Calculated properties

[LAK] Hf5CN4 (I4/m): DOS within ~0.4 eV of E_F = 0.260 states/eV per atom
[PBE+D3(BJ)] SnSSe (P6_3mc), 2D slab, 2-layer slab: calculated lowest direct band-gap energy E_dir = 1.067 eV
[GGA-PBE] Si6CGe5 (P3m1), neutral Ge vacancy (site 1 of 5), 36-atom cell: mean radial displacement of the defect's first coordination shell (positive outward) = -0.430 angstrom, largest displacement of a host atom = 0.455 angstrom
[rSCAN] ZrTi2N3 (P-3m1), neutral B interstitial, 24-atom cell, from the pure elements (remark: doubtful: it includes the strain energy of another functional's geometry): formation energy E_f = 5.20 eV
[r²SCAN] LiSbSe2 (Cm), (010) surface plane, film thickness 11.4 Å: ionization energy = 5.13 eV
[GGA-PBE] Pb4SSeTe2 (Pmm2): a-axis length = 4.453 angstrom, unit cell dimension b = 6.384 angstrom, c-axis length = 8.971 angstrom, density = 7.781 g/cc, mean nearest-neighbor separation = 3.078 angstrom, average bond length from Pb to its 6 closest atoms = 3.174 angstrom
[GGA-PBEsol] 2H-barium cobaltite (P6_3/mmc), neutral Vac_{O} defect, periodic cell with 30 atoms: DOS within ~0.4 eV of E_F = 0.467 states/eV per atom, spin polarization near the Fermi level = -65.42 %, total magnetic moment per cell = 6.001 μB, maximum local spin moment = 0.918 μB
[GGA-PBEsol] KWO3 (Pm-3m): DOS within ~0.4 eV of E_F = 0.197 states/eV per atom
[AM05] Hg4SeS3 (P-43m): volume = 27.2 Å³ per atom
[r²SCAN] antimony oxybromide, 2D slab: a-axis length = 3.806 angstrom, mean nearest-neighbor separation = 2.545 angstrom, geometric thickness (center to center of the outermost atoms) = 5.594 angstrom, average bond length from Sb to its 4 closest atoms = 2.255 angstrom
[PBE+D3(BJ)] PbSnI6 (R3), 2D slab, 2-layer slab: mean nearest-neighbor separation = 2.944 angstrom, geometric thickness (center to center of the outermost atoms) = 10.08 angstrom, avg. interlayer spacing = 6.598 angstrom
[PET-OMAD-S (machine-learned potential)] HfTa2C3 (Immm): ΔE_f = -0.84 eV per atom